[r²SCAN] Y₂ScZn (Imm2, orthorhombic): EFG Vzz (Sc) = 3.84 ×10²¹ V/m², ηQ(Sc) = 0.04, magnitude of CQ(Sc) = 20.4 MHz, highest-frequency Sc NQR line = 4.38 MHz, EFG Vzz (Zn) = -0.69 ×10²¹ V/m², ηQ(Zn) = 0.25
[r²SCAN] Ba₂Ru₂As₂N (C2/m, monoclinic): unscreened Drude ħω_p = 2.44 eV, smallest principal Drude plasma energy ħω_p = 1.40 eV, lowest plasmon energy ħω_pl = 12.11 eV, solar absorptance of an opaque sample = 54 %, T_vis of a 10 nm film = 37 %, width of the energy range where the principal components of Re ε differ in sign = 0.00 eV
[r2SCAN+rVV10] Tl2RuBrCl5 (Fmm2): me* along a = 4.5 m_0, electron effective mass along [001] = 4.8 m_0, electron m* (∥ b) = 7.8 m_0
[r²SCAN] La2CoGa7 (P-4m2): number of 4s electrons per gallium atom in filled states = 1.0, centroid of the occupied Ga 4s PDOS (EF = 0) = -7.14 eV, number of 4p electrons per gallium atom in filled states = 2.1, centroid of the occupied Ga 4p PDOS (EF = 0) = -3.65 eV
[r2SCAN shifted to the HSE06 gap+SOC] Bi₂O₃ (P-3m1, trigonal): calculated E_onset − Eg = 0.48 eV, threshold energy for direct absorption of 10 per micrometer = 2.61 eV, direct absorption coefficient at 589 nm = 0.00 per μm, maximum theoretical PV efficiency for a 0.5-micrometer-thick absorber (direct absorption only) = 14.1 %
[HSE06] Sr₃In₂O₆ (I4/mmm, tetragonal): calculated smallest direct gap = 3.16 eV, calculated band gap including spin-orbit coupling = 2.23 eV
[r2SCAN+U] CeHg₂In₃Cl₆ (C2/m, monoclinic): orbital-resolved DOS at EF for Ce 5d (eV⁻¹ per Ce atom) = 0.00, orbital-resolved DOS at EF for Ce 4f (eV⁻¹ per Ce atom) = 0.00, orbital-resolved DOS at EF for Hg 5d (eV⁻¹ per Hg atom) = 0.00, orbital-resolved DOS at EF for In 5s (eV⁻¹ per In atom) = 0.005, orbital-resolved DOS at EF for In 5p (eV⁻¹ per In atom) = 0.014, orbital-resolved DOS at EF for Cl 3p (eV⁻¹ per Cl atom) = 0.001
[r²SCAN] Y₄PtSeS₂ (P2/m, monoclinic): formation energy from the elements = -2.0 eV per atom
[r2SCAN+rVV10] NbS₂BrCl (P-1, triclinic): convex hull distance ΔE_hull = 1 meV atom⁻¹, atomisation energy per atom = 4.29 eV per atom, mass density = 3.91 g/cm^3
[r2SCAN+U] TlNiAtO₆ (P312, trigonal): volume-normalised absorption cross-section of a small spherical particle in water over 400–700 nm = 9.4 μm²/μm³, volume-normalised absorption cross-section of a small spherical particle in water over 700–1350 nm = 3.3 μm²/μm³
[r²SCAN] CdSbS2Cl (Pnma): EFG Vzz (Cl) = -8.12 ×10²¹ V/m², ηQ(Cl) = 0.36, magnitude of CQ(Cl) = 16.0 MHz, highest-frequency Cl NQR line = 8.19 MHz
[r²SCAN] La₂ZrPd₉ (P4/mmm, tetragonal): interband part of Im ε(ω) at a photon energy of 3 eV = 19, interband part of Im ε(ω) at a photon energy of 5 eV = 12
[r2SCAN+rVV10] C6H4N2O4 (P21/c): number of 2p electrons per nitrogen atom in filled states = 1.9, centre of gravity of the occupied N 2p states with respect to the top of the valence band = -7.02 eV
[r²SCAN] Zr₂Zn₂GaAl (P-6m2, hexagonal): average volume of zirconium atoms by Bader partitioning = 15.9 Å3, average volume of zinc atoms by Bader partitioning = 19.1 Å3, average volume of gallium atoms by Bader partitioning = 19.2 Å3, average volume of aluminum atoms by Bader partitioning = 14.4 Å3
[r2SCAN+rVV10] Rb₃SmHo₂Te₆ (C2/m, monoclinic) (remark: 4f levels left out): calculated smallest direct gap = 2.18 eV
[r2SCAN+rVV10] BaPoS₃ (Pnma, orthorhombic): convex hull distance ΔE_hull = 0.0 meV atom⁻¹, atomisation energy per atom = 3.86 eV per atom, mass density = 5.17 g/cm^3, heat of formation with spin-orbit effects included = -1.010 eV per atom